Ga3AlN2As2 (Pm) | DFT-HSE06 | N(E) within ~0.2 eV of EF: 0.072 states/eV per atom
TiTaPt2AlCu3 (Pmm2), -3% biaxial strain in the (001) plane | BLYP | N(E) within ~0.2 eV of EF: 0.656 states/eV per atom